crystal	symmetry	case	functional	result
Ge3Sn	P-4m2	uniaxial strain ε = +1.2% along [110]	TPSS	DOS near E_F (about ±0.2 eV) 0.061 states/eV per atom; strain energy per atom 0.792 meV atom⁻¹; uniaxial stress (tension positive) 0.788 GPa
Ge3Si2C	Imm2	-	GFN1-xTB (tight binding)	average volume per atom 19.1 A^3/atom